Calculated properties

Ag (Fm-3m), Ru migration by the vacancy mechanism, on Ag's site, paired with a vacancy of Ag | RPBE on r²SCAN geometries (remark: not checked against measurements) | 3D migration barrier 1.10 eV | energy of the highest solute–vacancy exchange transition state above the lowest-energy solute–vacancy pair 1.10 eV | solute–vacancy binding energy (positive = attractive) 0.01 eV
cubic NbC (niobium carbide) (Fm3̄m, cubic), antimony hopping between interstitial positions | optB86b-vdW on r²SCAN geometries (remark: not checked against measurements; a lower path may be missing) | 3D migration barrier 4.34 eV | solution energy at the highest saddle point, relative to bulk Sb 15.55 eV | interstitial migration energy Em along a path that never takes a substitutional site 1.41 eV
hexagonal NbSi₂ (niobium disilicide) (P6₂22, hexagonal), ruthenium hopping between interstitial positions | r2SCAN (remark: not checked against measurements) | Em along [001] 1.71 eV | 3D migration barrier 1.89 eV | solution energy at the highest saddle point, relative to bulk Ru 4.14 eV
RuSi (Pm-3m), Li migration by the vacancy mechanism, on Si's site, paired with a vacancy of Si | PBEsol on r²SCAN geometries (remark: not checked against measurements; activation energies built on it missed their lab check) | 3D migration barrier 2.25 eV | energy of the highest solute–vacancy exchange transition state above the lowest-energy solute–vacancy pair 2.25 eV
tetragonal WSi₂ (tungsten disilicide) (I4/mmm, tetragonal), vacancy-assisted antimony migration, on Si's site, paired with a vacancy of Si | PBEsol on r²SCAN geometries (remark: not checked against measurements; activation energies built on it missed their lab check) | barrier to migration parallel to the (001) plane 1.05 eV | upper-bound activation energy for migration in three dimensions 1.87 eV | energy of the highest solute–vacancy exchange transition state above the lowest-energy solute–vacancy pair 0.90 eV
diffusion of the pair of substitutional S and a vacancy on Rh sites along the Σ3 (112)[1-10] symmetric tilt grain boundary in CsCl-type RhAl | r2SCAN (remark: not checked against measurements) | activation energy for migration along [11̄0] 3.76 eV
diffusion of the pair of substitutional Ti and a vacancy on Ni sites in bulk MnP-type NiSi | RPBE (remark: not checked against measurements) | activation barrier for migration 2.05 eV
RuTi (Pm-3m), In migration by the vacancy mechanism, on Ru's site, paired with a vacancy of Ru | PBEsol on r²SCAN geometries (remark: not checked against measurements; a structure wasn't relaxed in its final electronic state; an upper bound; activation energies built on it missed their lab check) | 3D migration barrier 4.07 eV | energy of the highest solute–vacancy exchange transition state above the lowest-energy solute–vacancy pair 1.42 eV
diffusion of the pair of substitutional Ge and a vacancy on Ru sites in bulk CsCl-type RuAl | r2SCAN (remark: not checked against measurements) | activation barrier for migration 2.47 eV
hexagonal Pd₂Si (palladium silicide) (P6̄2m, hexagonal), vacancy-assisted copper migration, on Pd's site, paired with a vacancy of Pd | PBEsol on r²SCAN geometries (remark: not checked against measurements; activation energies built on it missed their lab check) | Em along [001] 1.01 eV | upper-bound activation energy for migration in three dimensions 1.20 eV | energy of the highest solute–vacancy exchange transition state above the lowest-energy solute–vacancy pair 0.91 eV
diffusion of the pair of substitutional Cl and a vacancy on Si sites along the coincidence interface of tetragonal MoSi2(110) with Ta-terminated WC-type TaN(0001), matched at 4:9 surface cells, rotated by 0.1°, TaN strained by 2.8% and 2.5% | RPBE (remark: the same calculation in r2SCAN missed its lab check; an idealized interface; may depend on the cell's width) | activation energy for migration along [1̄11] 2.67 eV | in-plane diffusion barrier normal to [1̄11] 2.67 eV | lowest activation energy for migration along the boundary minus that in the bulk 1.30 eV | migration barrier in the easiest direction minus the bulk's, plus the segregation energy -0.67 eV
cubic HfC (hafnium carbide) (Fm3̄m, cubic), vacancy-assisted yttrium migration, on Hf's site, paired with a vacancy of Hf | PBEsol on r²SCAN geometries (remark: not checked against measurements; a lower path may be missing; activation energies built on it missed their lab check) | 3D migration barrier 5.19 eV | energy of the highest solute–vacancy exchange transition state above the lowest-energy solute–vacancy pair 3.62 eV